formula; space group; system; functional; remark; result; observed
CoNi6Ge; Amm2, #38; long dopant–dopant distance; r2SCAN; -; minimum Co–Co separation 4.770 angstrom; -
MnFePd3Ni3; P4mm, #99; substitutional Ag impurity at the Mn site (Ag_{Mn}), 1-in-4 replacement; r2SCAN; -; "D(E) averaged from about 0.4 eV below to about 0.4 eV above E_F 0.601 states/eV per atom; spin polarization near E_F -49.91 %; net μ_spin per cell 36.22 μB; maximum local spin moment 3.956 μB"; -
PdNi5Se8; I-4m2; -; optPBE-vdW; -; D(E) averaged from about 0.4 eV below to about 0.4 eV above E_F 0.612 states/eV per atom; -
lithium aluminum diselenide (110) surface; I-42d, #122; t_film = 8.3 Å; PET-OMat-S (machine-learned potential); -; γ_surf 0.45 J m-2; -
YScIr; Pnma; (010) surface, 12.7 Å film; HSE06; -; work function 3.22 eV; -
Hf3FeRh2 (110) surface; P4/mmm, #123; t_film = 8.8 Å; LDA; -; magnetic moment 0.00 μB per atom; -
potassium bismuth disulfide (10-10) surface; P-3m1, #164; t_film = 3.5 Å; PET-OMAD-S (machine-learned potential); -; γ_surf 0.46 J m-2; -
VWGe4; P4/mmm; -; PBEsol; -; min. optical phonon freq. at Γ (imag. as negative) 122.0 1/cm; -
La2Sc2In2O; I4/mmm, #139; substitutional Pb impurity at the In site (Pb_{In}), 1-in-10 replacement; r2SCAN+SOC; -; D(E) averaged from about 0.4 eV below to about 0.4 eV above E_F 0.660 states/eV per atom; -
beta-dialuminium titanium pentaoxide; Cmcm, #63; -; PBEsol; -; "calculated max. energy gap near E_F 3.023 eV; calculated E_LUMO − E_HOMO 3.023 eV"; -
MnFeAs; P-62m, #189; substitutional Ge impurity at the As site (Ge_{As}) (next to 6 Fe and 3 Mn), 1-in-9 replacement; PBEsol; -; "D(E) averaged from about 0.4 eV below to about 0.4 eV above E_F 0.571 states/eV per atom; spin polarization near E_F -47.34 %; net μ_spin per cell 39.28 μB; maximum local spin moment 2.987 μB"; -
BiRhBr6; C2; sheet, 3 layers; r2SCAN+rVV10; -; IP 6.52 eV; -
BaSrCu2O3; P-1, #2; -; MACE-MPA-0+D3(BJ) (machine-learned potential); -; incompressibility 50 GPa; -
Ag2MnGeTe4; I-42m, #121; neutral Te-on-Mn antisite defect (Te_{Mn}), 32-atom cell, chemical potentials of the pure elements; SOGGA; doubtful: it includes the strain energy of another functional's geometry; E_f 1.11 eV; -
AuRhO2; P6_3/mmc, #194; neutral Au self-interstitial (Au_{i}), 32-atom supercell; AK13; -; calculated E_LUMO − E_HOMO 0.000 eV; -
L12 TaIr3; Pm-3m, #221; substitutional Pd impurity at the Ir site (Pd_{Ir}), 1-in-24 replacement; optB88-vdW; -; D(E) averaged from about 0.4 eV below to about 0.4 eV above E_F 0.395 states/eV per atom; -
NbV5Mo2; I4/mmm, #139; neutral Nb-on-vanadium antisite defect (Nb_{V}) (next to 8 V), 32-atom supercell; HSE12; -; D(E) averaged from about 0.4 eV below to about 0.4 eV above E_F 0.962 states/eV per atom; -
Sc2O3; R-3c; -; PBEsol; -; E_form -3.63 eV/atom; Sc2O3 (cubic, Ia-3): formation enthalpy -1909 kJ/mol
RbAgAu2Se2; C2/m, #12; -; r2SCAN; -; "v_t (polycrystal) 1.008 km s⁻¹; Debye temperature Θ_D from the average sound velocity 107.7 K"; -
SiWO5; C2/c, #15; substitutional Sb impurity at the Si site (Sb_{Si}), 1-in-4 replacement; HISS; -; "calculated max. energy gap near E_F 3.593 eV; calculated E_LUMO − E_HOMO 0.816 eV; net μ_spin per cell 1 μB; maximum local spin moment 0.123 μB"; -
BaMnP2Se8 (10-10) surface; P-3, #147; t_film = 10.5 Å; HSE06; -; IP 6.17 eV; -
Au3In4Bi3; P3m1, #156; substitutional Cu impurity at the Au site (Cu_{Au}) (next to 3 Au and 4 In), 1-in-9 replacement; r2SCAN; -; energy of substitution 0.42 eV; -
Au2GeSb; R-3m; neutral Sb vacancy, 28-atom cell; r2SCAN+rVV10; doubtful: the cell's symmetry or starting geometry may have kept it from a lower structure; D(E) averaged from about 0.4 eV below to about 0.4 eV above E_F 0.481 states/eV per atom; -
MgCdZnS3; Cm, #8; substitutional Ga impurity at the Cd site (Ga_{Cd}), Ga doping level: 16.7%; EV93; doubtful: the moment doesn't fit the electron count, so bands are partly filled on this k-mesh; "net μ_spin per cell 0.888 μB; maximum local spin moment 0.301 μB"; -